1. Ca2Bi (I4/mmm): HSE06+SOC undoped electrical conductivity over relaxation time along the a axis at 300 K 0.00090 ×10¹⁸ per Ω m s, undoped electrical conductivity over relaxation time along the a axis at 600 K 0.19 ×10¹⁸ per Ω m s, undoped electrical conductivity over relaxation time along the a axis at 900 K 1.4 ×10¹⁸ per Ω m s, undoped electrical conductivity over relaxation time along the c axis at 300 K 0.00035 ×10¹⁸ per Ω m s, undoped electrical conductivity over relaxation time along the c axis at 600 K 0.046 ×10¹⁸ per Ω m s, undoped electrical conductivity over relaxation time along the c axis at 900 K 0.26 ×10¹⁸ per Ω m s
2. Ca4P2Te (I-42d): r2SCAN+rVV10 (remark: without LO-TO splitting) maximum zone-center phonon frequency (no LO-TO splitting) 281 cm-1